Calculated properties

Within HSE06, Ge7La8Si in Cm is found to have a volume of 27 Å³/atom.